Computed values

When TaVFe2Sb2 [Pm, no. 6] is calculated with r2SCAN, the effective valence band density of states (300 K) is 3.4e+19 cm^-3, the separation of the two highest valence bands in the VBM spin channel is 0.01 eV and the depth of the opposite-spin valence-band top below the VBM is 0.37 eV.

We ran r2SCAN on Rb4HfO4 [P-1, no. 2] and found that its average QTAIM charge of Rb is 0.82 e, its average QTAIM charge of Hf is 2.42 e and its average QTAIM charge of O is -1.43 e.

When Fr2Ca3I8 [C2/m, no. 12] is calculated with r2SCAN+rVV10, the electric field gradient (EFG) Vzz at francium nuclei is -15.2 ×10²¹ V/m² and the (Vxx − Vyy)/Vzz at the Fr site is 0.17.

We ran r2SCAN on NpO(SO4) [C2/c, no. 15] and found that its ΔEf is -2.37 eV/atom.

We ran r2SCAN on HfNiGa4 [Cmcm] and found that its number of 4p electrons per gallium atom in filled states is 2.2 and its EF-referenced center of mass of the occupied Ga 4p partial DOS is -4.58 eV.

When Nd3NiGaS7 [P63, no. 173] is calculated with r2SCAN, the K0 is 63 GPa.

When MgSnSi2O6 [C2/c, no. 15] is calculated with r2SCAN, the number of 5s electrons per tin atom in filled states is 1.6, the occupied Sn 5s band center relative to the valence band maximum is -3.61 eV, the number of 5p electrons per tin atom in filled states is 1.1, the occupied Sn 5p band center relative to the valence band maximum is -3.53 eV, the number of 3p electrons per silicon atom in filled states is 0.9 and the occupied Si 3p band center relative to the valence band maximum is -5.92 eV.

We ran r2SCAN shifted to the HSE06 gap on CsK2Ga9 [I-4m2] and found that its n⊥c (λ = 589 nm) is 4.30 and its real part of the refractive index for E ∥ c at 589 nm is 6.50.

We ran r2SCAN on Ti2IrAu [P4/mmm] and found that its unscreened intraband plasma energy is 4.46 eV, its minimum unscreened plasma energy over polarizations is 2.97 eV, its lowest volume plasmon energy Ep is 12.43 eV, its percentage of solar radiation absorbed by an opaque slab is 41 %, its T_vis of a 10 nm film is 24 % and its hyperbolic spectral bandwidth Δ(ħω) is 0.00 eV.

When RbMnNpO6 [P312, no. 149] is calculated with r2SCAN shifted to the HSE06 gap, the threshold energy for direct absorption of 1 per micrometer is 2.94 eV, the calculated absorption onset relative to the band gap is 0.05 eV, the threshold energy for direct absorption of 10 per micrometer is 3.82 eV, the optical absorption coefficient for vertical transitions at a wavelength of 589 nm is 0.00 per μm and the ideal PCE at 0.5 μm absorber thickness (direct transitions only) is 4.7 %.

We ran r2SCAN on Y2NiRh4P3 [P-4m2, no. 115] and found that its average QTAIM charge of Y is 1.80 e, its average QTAIM charge of Ni is -0.01 e, its average QTAIM charge of Rh is -0.54 e and its average QTAIM charge of P is -0.48 e.

When Ba3Rh2O7 [I4/mmm, no. 139] is calculated with r2SCAN, the N(EF) is 0.48 per eV per atom.

When C16H14CaN2O4 [C2/c, no. 15] is calculated with r2SCAN+rVV10, the average volume of calcium atoms by Bader partitioning is 11.8 Å3, the average volume of carbon atoms by Bader partitioning is 9.5 Å3, the average volume of oxygen atoms by Bader partitioning is 16.9 Å3, the average volume of nitrogen atoms by Bader partitioning is 14.0 Å3 and the average volume of hydrogen atoms by Bader partitioning is 6.5 Å3.

We ran r2SCAN on Ni4IrCu3 [P2/c, no. 13] and found that its magnetic polarization J is 0.39 T and its electron spin polarisation at εF is -55 %.

When VMn2As [Fm-3m, no. 225] is calculated with r2SCAN, the optical absorption per unit volume of a small spherical particle in water between 400 and 700 nm is 13 μm²/μm³ and the optical absorption per unit volume of a small spherical particle in water between 700 and 1350 nm is 3.9 μm²/μm³.

When LaAgO2 [R-3m, no. 166] is calculated with r2SCAN, the ΔE(VB1–VB2) is 0.00 eV.

When Ag5Au5Al2 [C2/m, no. 12] is calculated with r2SCAN, the ΔEf is -0.15 eV/atom.

When MgNi4In [F-43m, no. 216] is calculated with r2SCAN (remark: metallic, and in good metals electrons carry most of the heat), the bulk-to-shear modulus ratio is 2.63, the longitudinal wave velocity is 5.34 km s⁻¹, the transverse acoustic velocity is 2.68 km s⁻¹, the average sound velocity is 3.01 km s⁻¹, the characteristic Debye temperature Θ is 380 K and the minimum lattice thermal conductivity κ_min is 1.1 W/(m K).

When Ac2CuUS6 [C2/m] is calculated with r2SCAN, the electron effective mass at 23° from the normal to the ab plane is 2.8 m_0, the electron effective mass along the b axis is 7.9 m_0 and the electron m* at 3° relative to [10−1] is 10 m_0.

When YAuO2 [R-3m] is calculated with r2SCAN, the stiffness matrix element C11 is 180 GPa, the stiffness matrix element C12 is 67.1 GPa, the stiffness matrix element C13 is 97.2 GPa, the stiffness matrix element C33 is 289 GPa, the stiffness matrix element C44 is 7.9 GPa and the stiffness matrix element C14 is 1.0 GPa.

When NiCuAs [P4/nmm] is calculated with r2SCAN, the number of 3d electrons per nickel atom in filled states is 8.9, the EF-referenced center of mass of the occupied Ni 3d partial DOS is -2.19 eV, the number of 3d electrons per copper atom in filled states is 9.7, the EF-referenced center of mass of the occupied Cu 3d partial DOS is -3.03 eV, the number of 4s electrons per arsenic atom in filled states is 1.7 and the EF-referenced center of mass of the occupied As 4s partial DOS is -11.92 eV.

When LiTl2VCl5 [Cmc21, no. 36] is calculated with r2SCAN+U+rVV10 shifted to the HSE06 gap, the threshold energy for direct absorption of 1 per micrometer is 3.81 eV, the calculated absorption onset relative to the band gap is 1.06 eV, the threshold energy for direct absorption of 10 per micrometer is 4.84 eV, the optical absorption coefficient for vertical transitions at a wavelength of 589 nm is 0.00 per μm and the ideal PCE at 0.5 μm absorber thickness (direct transitions only) is 2.2 %.

When Ba3Mg2Bi4 [C2/m, no. 12] is calculated with r2SCAN+rVV10, the Im ε_inter at ħω = 0.5 eV is 1.8, the Im ε_inter at ħω = 0.75 eV is 1.6, the Im ε_inter at ħω = 1 eV is 1.6, the Im ε_inter at ħω = 1.25 eV is 1.7, the Im ε_inter at ħω = 1.5 eV is 2.7 and the Im ε_inter at ħω = 2 eV is 8.6.

We ran r2SCAN on NbIrZn2 [F-43m] and found that its E_above_hull is 21 meV/atom, its cohesive energy is 4.49 eV/atom, its D_calc is 11.66 g/cc and its ΔEf with SOC is -0.358 eV/atom.